Compound	Space group	Functional	Elastic Debye temperature [K]
ScInS2	R-3m	r2SCAN	313.8